{"compound": "In2Al3As4Sb", "space_group": "Cm", "system": "on the lattice of Ga2Al3As4Sb", "method": "DFT-PBEsol", "avg. NN distance rNN [Å]": 2.467, "mean distance d_avg of the 4 nearest atoms from the In site [Å]": 2.542}